Calculated properties

Calculations on atomic N adsorbed on Si(111), with one CH3 on each top Si atom (θ = 0.87 nm⁻²) with r2SCAN+rVV10 (remark: a bond of the surface opens; some Bader basins are ill defined) yield a sum of the net atomic Bader charges over the adsorbate of -2.45 e. With rev-vdW-DF2//r2SCAN+rVV10, we obtain for clean MgO(100) with adsorbed B$_{2}$H$_{6}$ (coverage 0.71 × 10¹⁴ cm⁻², molecular state) (remark: not checked against measurements; at best metastable, as a reacted form is lower in r2SCAN+rVV10) an adsorption energy (negative if bound) of -0.27 eV. With r2SCAN with HSE06 band edges, we obtain for substitutional phosphorus on the aluminum site (P$_{\mathrm{Al}}$) in aluminium nitride (AlN) (dopant-favourable growth limit, (Δμ_P, Δμ_Al) = (0, -2.23) eV with respect to the elements) (remark: an unsure finite-size correction; not checked against measurements) a formation energy in the -3 charge state with the Fermi level at the valence band maximum of 18.95 eV and a formation energy in the -4 charge state with the Fermi level at the valence band maximum of 24.54 eV. With r2SCAN, we obtain for interstitial hydrogen (H$_{\mathrm{i}}$) in gallium mononitride (GaN) (charge +1, C3v symmetry, atom: the defect's H, with 1 N and 1 Ga as neighbours) a N-H-Ga angle of 179 deg. With CCSD(T)//PBE0-D3(BJ), we obtain for the gas-phase reaction BiH2(OEt) → BiH2(OH) + C2H4 (remark: not checked against measurements) a ΔrH(298 K) of 59.5 kJ mol⁻¹. Calculations on the etch step (*O)3SiF + CH3F(g) → (*O)2SiF2 + *OCH3 (CH3F breaking the Si-O back bond) on α-cristobalite SiO2(101) with 4.9 single silanols per nm² (1.63 nm² cell) with r2SCAN+rVV10 (remark: this method missed its lab check on barriers) yield a reaction barrier measured from the adsorbed initial state of 2.74 eV, an E$_{TS}$ (relative to separated reactants) of 2.28 eV and a reverse activation barrier of 2.15 eV. Calculations on the reaction Rh(acac)(CO)2* + H* → Rh(CO)2* + Hacac* on Rh(111) precovered with 5.1 H per nm² (1.57 nm² cell, Hacac: acetylacetone (enol), acac: acetylacetonate) with optB88-vdW//rev-vdW-DF2 (remark: the same calculation in rev-vdW-DF2 missed its lab check on clean surfaces' barriers; the barrier may be too low, as DFT didn't follow the whole path; DFT didn't follow the whole path) yield a ΔE‡ from the separately adsorbed reactants of 1.34 eV. Calculations on substitutional H_O defect at the (010) 180° domain wall of Pca2_1 HfO$_{2}$ (Pbca-like wall, tetragonal mode reversed, polar layers in registry, charge state +1, defect at (0.25, 0.25, 0.25) in the nonpolar parent cell, 4-fold coordinated O site, one defect per 53 Å² of wall, wall motion with O passing through the cation plane) with r2SCAN+rVV10 (remark: not checked against measurements) yield an activation energy for motion of an equal area of pristine domain wall of 0.826 eV.